indium(III) phosphide (InP) [F-43m], V_In defect at the 90° Shockley partial with P core, Burgers vector 1/6⟨112⟩, line along ⟨110⟩, glide plane (111), core structure: glide set, with the double-period reconstruction, one defect per 16.7 Å of line by r²SCAN (remark: not checked against measurements; a neighbour fills the vacancy at the core or in the bulk) => (+3/+1) transition level above the bulk valence band maximum for the defect in bulk material 0.07 eV, (+1/-3) transition level above the bulk valence band maximum for the defect in bulk material 0.80 eV
germanium (Ge) [Fd-3m], Co_Ge at the perfect screw dislocation, Burgers vector 1/2⟨110⟩, line along ⟨110⟩, core structure: glide set, reconstructed with a double period, one defect per 16.1 Å of line by r²SCAN (remark: not checked against measurements) => (0/-1) transition level above the bulk valence band maximum for the defect in bulk material 0.12 eV, (-1/-2) transition level above the bulk valence band maximum for the defect in bulk material 0.24 eV
GaAs [F-43m], interstitial Be at the As core of the 30° Shockley partial, Burgers vector 1/6⟨112⟩, line along ⟨110⟩, glide plane (111), core structure: glide set, with its core atoms paired along the line, one defect per 16.0 Å of line by r²SCAN (remark: not checked against measurements) => (+2/0) transition level above the bulk valence band maximum for the defect in bulk material 0.55 eV
Si [Fd-3m], S on Si's site at the Lomer edge dislocation, Burgers vector 1/2⟨110⟩, line along ⟨110⟩, glide plane (001), core structure: 5/7 ring, one defect per 15.4 Å of line by HSE06 on r²SCAN geometries (remark: not checked against measurements; the crystal between the cell's cores is strongly sheared) => charge transition level ε(+2/+1) at the dislocation core, relative to the bulk VBM 0.53 eV, charge transition level ε(+1/0) at the dislocation core, relative to the bulk VBM 0.62 eV, (+2/+1) transition level above the bulk valence band maximum for the defect in bulk material 0.55 eV, (+1/0) transition level above the bulk valence band maximum for the defect in bulk material 0.92 eV